Simulation summary

Calculations on AlNbNi$_2$ in P6$_3$/mmc, no. 194 with r²SCAN yield a shear elastic modulus of 93.3 GPa, an E of 241 GPa, a negative ratio of transverse to axial strain of 0.29, a crystallographic density D$_x$ of 7.35 g/cm^3, a bulk modulus under hydrostatic loading of 196 GPa and a universal elastic anisotropy index of 0.16.

Calculations on AlTaPd$_2$ in P4/mmm, no. 123 with r²SCAN yield an intraband plasma frequency of 6.28 eV, a root-mean-square Fermi velocity of 6.53 ×10⁵ m/s, a product of electrical resistivity ρ and carrier mean free path λ of 8.54 ×10⁻¹⁶ Ω m², a lowest plasma frequency ω$_p$ of 5.64 eV, a maximum plasma frequency of 6.57 eV and a resistivity–mean free path product along the best axis of 7.57 ×10⁻¹⁶ Ω m².